{"formula": "Nb3As", "sg": "#86", "case": "(110) slab", "xc": "r²SCAN", "surface energy [J/m2]": 1.66}
{"formula": "BiSc3Te2", "sg": "P63/mmc", "case": "(10-11) surface", "xc": "r²SCAN", "surface energy [J/m2]": 0.82}